formula  space group  case  method  on-site force constant of Mn (softest direction) [eV/Å²]  on-site force constant of Mn (intermediate direction) [eV/Å²]  on-site force constant of Mn (stiffest direction) [eV/Å²]
4H-carborundum  No. 186  substitutional Mn impurity at the C site, 4H polytype, quasi-cubic (k) C site, charge +1, 2 unpaired electrons, Mn relaxed off the site, like an interstitial beside a vacancy  DFT-r2SCAN  9.3  24.6  24.7